Computed values

scalar-relativistic r2SCAN predicts that a neutral V atom interacting with a neutral Br atom in vacuum (lowest state found, a positive value means Br is the positive end of the dipole) has a dipole moment at R = 0.25 Å of 0.92 D, a dipole moment at R = 0.3 Å of 1.11 D, a dipole moment at R = 0.35 Å of 1.93 D, a dipole moment at R = 0.4 Å of 0.38 D, a dipole moment at R = 0.45 Å of 0.73 D and a dipole moment at R = 0.5 Å of 1.22 D.
r2SCAN predicts that an O atom (bonded to 3 In; 2.80 Å from the defect) at interstitial H (charge +1; as a hydroxyl; nearest metals Ga at 2.4 Å, Ga at 2.5 Å, Ga at 2.6 Å, Ga at 2.6 Å and In at 2.7 Å) in a-InGaZnO (In:Ga:Zn = 1:4:1) (remark: such values missed their lab check; a learned potential made the glass) has a nuclear quadrupole coupling constant C_Q of ¹⁷O of 6.20 MHz and a η (EFG) of 0.20.
rev-vdW-DF2 predicts that the dissociation of adsorbed CH$_3$OH into adsorbed CH$_3$ and OH on the Si-terminated Mo$_3$Si(110) surface has a C–O distance in the transition state, breaking bond of 2.08 Å, a magnitude of the TS imaginary frequency with the slab atoms held fixed of 441 cm-1, a net adsorbate charge at the transition state from Bader analysis of -0.48 e and a zero-point energy contribution to the forward activation barrier of -0.13 eV.
r2SCAN predicts that a substitutional nitrogen impurity (N_O) in amorphous InGaZnO$_4$ prepared by melt quenching at 270 K/ps (first shell of the O site before the defect is introduced: Ga at 1.82 Å, In at 2.13 and 2.18 Å) (remark: a learned potential made the glass; not checked against measurements, and a related check on crystals missed; a single hole may be bound too weakly; one site in one model) has a correlation energy U of 0.67 eV.
r2SCAN gives a Zn atom (bonded to 4 O; 2.33 Å from the defect) at an O vacancy holding one H (charge -1; as H on metal; the missing O was bonded to 1 In, 1 Ga and 2 Zn; nearest metals In at 1.4 Å, In at 2.1 Å, In at 2.1 Å, Zn at 3.0 Å and Ga at 3.4 Å) in a-InGaZnO (In:Ga:Zn = 4:2:3) (remark: such values missed their lab check; a learned potential made the glass; metals trap two of the electrons, and in HSE06 such forms are almost never as stable as charge +1) a ⁶⁷Zn NQCC (C_Q) of 31.8 MHz and a η (EFG) of 0.48.
PBEsol predicts that w-Al$_{0.75}$Sc$_{0.25}$N:Y with Y at 8.33% of cation sites ((0001) epitaxial film, biaxial strain of +1%, alloy modelled by one Al$_{32}$Sc$_{12}$Y$_4$N$_{48}$ SQS, spatially uniform P reversal passing through hexagonal BN-like layers) (remark: not checked against measurements) has a ferroelectric switching barrier of 171.8 meV per formula unit and a relative energy of the reversed state (initial state = 0, dopants not redistributed) of 12.4 meV per formula unit.
PBEsol ΔSCF on r2SCAN+rVV10 geometries predicts that an O atom (bonded to H and C, and to Ru of the surface; donating an H bond to O) of intact adsorbed BuOH on Ru(0001) surface with a 1/4 ML p(2×2) oxygen adlayer in hcp hollow sites (at a coverage of 0.99/nm²) (remark: not checked against measurements) has a core-level O 1s binding-energy shift (relative to O bonded to H and C in gaseous BuOH, after adding the adsorbate-free surface's work function) of -0.53 eV.
ωB97M-V//ωB97X-D3(BJ) gives the gas-phase silylation Ru(C2H5)Cp(CO)2 + SiH4 → Ru(C2H5)(SiH3)(CO)2 + CpH a quantum tunnelling correction factor at 100 °C from the Eckart model for the highest transition state of 1.9, a quantum tunnelling correction factor at 200 °C from the Eckart model for the highest transition state of 1.5, a quantum tunnelling correction factor at 300 °C from the Eckart model for the highest transition state of 1.3 and a quantum tunnelling correction factor at 400 °C from the Eckart model for the highest transition state of 1.2.
r2SCAN predicts that a Zn atom (bonded to 4 O; 3.15 Å from the defect) at an O vacancy (charge 0; the missing O was bonded to 2 Ga and 1 Zn; nearest metals Ga at 1.6 Å, Ga at 1.6 Å, Zn at 2.4 Å, Zn at 3.2 Å and Zn at 3.6 Å) in a-InGaZnO (In:Ga:Zn = 1:1:2) (remark: not checked against measurements; a learned potential made the glass; with the core hole its sign may differ) has an initial-state Zn 1s binding energy relative to the average for zinc in the defect-free film of 0.04 eV and an initial-state Zn 1s core-level binding energy shift relative to the same atom in the defect-free structure of 0.09 eV.
CCSD(T)//ωB97X-D3(BJ) gives the gas-phase dissociative ionization e⁻ + SnMe2F2 → SnMe2F + F⁺ + 2 e⁻ (remark: not checked against measurements) a thermochemical threshold E$_{th}$(0 K) of 22.61 eV.
r2SCAN+rVV10 predicts that the reaction Ru(tmm)(CO)3 → Ru(tmm)(CO)2* + CO* (Ru(tmm)(CO)3 = tricarbonyl(trimethylenemethane)ruthenium) at a full inhibitor layer of diethyl sulfide (bound by Et2S → C4H9S* + ½ H2; 2.7 per nm²), less one molecule per cell, on bare Cu(111) (1.48 nm² cell) (remark: not checked against measurements; the inhibitors move aside, over an unknown barrier) has a transition-state energy referenced to the reactants at infinite separation of -0.56 eV, an activation energy E$_a$ referenced to the adsorbed state of 0.32 eV, an inhibitor-induced shift in transition-state energy (inhibited minus uninhibited surface, each at its best site) of 0.20 eV and a ΔE$_r$ for forming the adsorbed products from the non-interacting reactants of -1.10 eV.
PBE0-D3(BJ)//ωB97X-D3(BJ) gives gaseous RhCp(OH2)⁻ (quartet, in loosely held pieces, anion of: aqua(cyclopentadienyl)rhodium) a relative electronic energy of the doublet state (quartet = 0) of 0.24 eV.
optB88-vdW//rev-vdW-DF2 gives an N,N'-dimethylacetamidinate (Me-amd) adlayer on Al/Rh-terminated RhAl(110) (1.77 nm² cell, Me-amd: N,N'-dimethylacetamidinate) (remark: not checked against measurements) an adlayer formation energy per adsorbate at 4.0 nm⁻², from CH$_4$(g), NH$_3$(g) and H$_2$(g) of 3.45 eV.
PBEsol gives the band of the scissor of GeH2 bonded to two Si (one mode per cell) at the reacting site before the step Cl* + H* → HCl(g) (with one atom from each of two neighbouring top atoms that aren't dimerised (SiH-Cl and GeH-H); each site atom also has an outer H) on otherwise H-covered Si(001)-2×1 (2.4 nm² cell) (remark: not checked against measurements; rough, from few k-points) a total in-plane IR intensity per cell (both components added) of 2.8 km/mol.
B2GP-PLYP-D3(BJ)//ωB97X-D3(BJ) predicts that gaseous CBrI2 (name: bromodiiodomethyl radical) (remark: not checked against measurements) has an ionisation energy (vertical) of 7.52 eV, an EA_v of 1.16 eV, an adiabatic electron affinity EA_ad of 2.34 eV and a vertical detachment energy (VDE) of the anion of 3.10 eV.
CCSD(T)//ωB97X-D3(BJ) predicts that the Be(OH)⁺ + OH + 2e⁻ channel in electron ionization of gas-phase Be(OH)$_2$ (remark: not checked against measurements) has a thermochemical threshold E$_{th}$(0 K) of 14.18 eV.
PBEsol + transition-state theory with r2SCAN vibrations predicts that Ru$_2$Si [Pnma] (0.2 at.% Ru-rich) (remark: the same calculation in r2SCAN missed its lab check on diffusion in compounds; a lower path may exist) has an Arrhenius activation energy of the b-axis net-transport diffusion coefficient (not the tracer one) of Ru at 300 °C of 3.60 eV, a log10 of the mass-transport (non-tracer) diffusion coefficient of Ru along the b axis in cm²/s at 100 °C of -48.4, a log10 of the mass-transport (non-tracer) diffusion coefficient of Ru along the b axis in cm²/s at 300 °C of -31.4 and a log10 of the mass-transport (non-tracer) diffusion coefficient of Ru along the b axis in cm²/s at 400 °C of -26.7.
PBEsol ΔSCF on r2SCAN+rVV10 geometries gives a surface O atom (bonded to H and Si, and to Mg of the adsorbate; 0.2 Å below the adsorbate-free surface's top heavy atom) beside the adsorbed product of the step O-H* + O-Mg(C5H5)* → (O)2Mg* + CpH (earlier: MgCp2 binds at O-H and loses Cp as CpH) on amorphous SiO2 with 4.1 OH per nm² (coverage 0.69 per nm²) (remark: its lab check passed, but had no case like this; one small patch, and a learned potential made the glass; the surface is metastable, as it has a lower form; the product may have lower forms) a binding energy E$_b$ of the oxygen 1s level with respect to the vacuum level of the surface without adsorbates (calibrated to one measured line) of 539.81 eV and a ΔBE(O 1s) vs. the substrate peak of 1.65 eV.
LAK on r2SCAN geometries predicts that an H atom (of a hydroxyl; nearest O at 0.970 and 2.24 Å; its O has Ga at 1.94 Å (which has 4 O), Zn at 2.06 Å (4 O), In at 2.57 Å (6 O)) at interstitial H (charge -1; as a hydroxyl; nearest metals Ga at 2.5 Å, Zn at 2.7 Å, In at 2.8 Å, Ga at 3.4 Å and Zn at 3.6 Å) in amorphous In-Ga-Zn oxide (In:Ga:Zn = 1:1:4) (remark: such values missed their lab check, which had only other elements; a learned potential made the glass; metals trap two of the electrons, and in HSE06 such forms are almost never as stable as charge +1; includes a lasting rearrangement of the glass) has a ²H QCC (C_Q) of 0.286 MHz and a η (EFG) of 0.02.
HSE06 gives the H–P complex (H$_\text{i}$–P$_\text{Si}$) in 4H-silicon carbide [P6$_3$mc] (4H polytype, charge +1, spin 1/2, on the hexagonal site of Si, about C3v symmetry, nucleus: Si with 4 C at 1.86 to 1.93 Å, 2.65 Å from the atom with the most spin, mean of 3 alike) (remark: this charge is never the stable one; the isotropic part lacks core polarization) a weakest principal silicon-29 hyperfine coupling of -41.0 MHz, a ²⁹Si hyperfine parameter A$_2$ (principal values ordered by magnitude) of -42.0 MHz and a largest-magnitude principal value of the ²⁹Si hyperfine tensor of -45.1 MHz.
r2SCAN predicts that N-site Al in the TiN(111)/o-phase Hf$_{0.5}$Zr$_{0.5}$O$_2$/TiN(111) capacitor enriched in O by 5.6 atoms/nm² (interface 1, electrode-side interfacial plane, coordination 6 Ti, 6.3×10^13 cm^-2) (remark: one site in one model; the defect moves or rebonds away from this site) has a distance from the Al atom to its nearest bonded neighbour, O of 1.85 Å and a net Bader charge of the Al atom of 1.60 e.
RPBE//PBE0-D3(BJ) gives the gas-phase reaction Ru2O2F8 → 2 RuOF4 (remark: not checked against measurements) a ΔH$_{diss}$ at 298 K of -9.9 kJ mol⁻¹.
r2SCAN + T-matrix and Boltzmann transport predicts that an interstitial B atom (B$_\text{i}$) in germanium-I (charge +1, defect conc. 1E20 cm-3, w/o free-carrier scattering) (remark: this method missed its lab check on dopants that give free carriers) has a phonon thermal conductivity at 300 K including only the defect's force-constant perturbation and not its mass of 41.5 W/mK.
CCSD(T)//ωB97X-D3(BJ) predicts that bond scission in a free Ge(SH)$_4$ molecule to form Ge(SH)$_3$ and SH (remark: not checked against measurements) has a D_0 of 3.11 eV.